When Ni2Se3Ta (#11) is calculated with r2SCAN+rVV10 (remark: the magnetic order is undecided), the magnetic moment is 0.00 μ_B/atom.
We ran the study of adsorption in HSE06+D4 (starting from r2SCAN's structures) on a (100)-oriented surface of t-LaO4V and found that its ΔE_ads of H (HSE06-D4) is -0.19 eV.
When a (010)-oriented surface of Ge3La3Ru (#63) is calculated with r2SCAN, the E_vac − EF is 2.35 eV.
When ordered Mg0.5Zn0.5O (#33) is calculated with the study of doping limits (r2SCAN, against HSE06's band edges), the Fermi-level limit for hole doping, measured upward from the top of the valence band is 0.20 eV and the n-type doping limit (E_CBM − EF) is -1.10 eV.
We ran r2SCANh on Bi6O36ScY17 (#1) and found that its formation energy per atom is -3.14 eV per atom.
When Sc3Ni2Ga9 (Immm) is calculated with r2SCAN+rVV10, the shear elastic modulus is 61 GPa and the Young's modulus is 152 GPa.
We ran G0W0@r2SCAN on BaInAlTe4 (P4/nbm) and found that its offset of the lowest direct bandgap above the fundamental bandgap in one-shot GW before excitonic corrections is 0.16 eV.
We ran r2SCAN on a (510)-oriented surface of GeZr3 (#86) and found that its E_vac − EF is 3.54 eV.
We ran r2SCAN on TcVZr (#74) and found that its magnetic moment is 0.00 μ_B/atom.
We ran the study of a defect (r2SCAN, against HSE06's band edges) on iron in an interstitial position in CdCu2GeS2Te2 (#5) and found that its formation energy of the defect with the Fermi level at mid-gap, under growth conditions that favour it is 2.33 eV and its midgap interstitial formation energy E_form relative to the elemental phase is 1.80 eV.
When Sc2NiSi3 (P6/mmm) is calculated with r2SCAN, the compression modulus is 117 GPa.
We ran HSE06 on In3O6V (#148) and found that its calculated energy band gap is 1.76 eV.